Simulation summary

We ran r2SCAN on ZnO:F (P6₃mc) with [F] = 5.9×10²⁰ cm⁻³ (1.39% of O sites) (neutral impurities periodically arranged on sites of 3m symmetry, cell dimensions from r2SCAN for the undoped crystal) (remark: not checked against measurements) and found that its mean nearest-neighbor distance of F is 2.168 Å, its shortest nearest-neighbor distance of F is 2.160 Å, its longest nearest-neighbor distance of F is 2.191 Å, its displacement of F from the lattice site is 0.00 Å and its mean nearest-neighbor distance of the replaced atom in the undoped host is 1.973 Å.
We ran r2SCAN on ZnO:F (P6₃mc) with [F] = 8.8×10²⁰ cm⁻³ (2.08% of O sites) (neutral impurities periodically arranged on sites of 3m symmetry, cell dimensions from r2SCAN for the undoped crystal) (remark: not checked against measurements) and found that its mean nearest-neighbor distance of F is 2.162 Å, its shortest nearest-neighbor distance of F is 2.156 Å, its longest nearest-neighbor distance of F is 2.180 Å, its displacement of F from the lattice site is 0.02 Å and its mean nearest-neighbor distance of the replaced atom in the undoped host is 1.973 Å.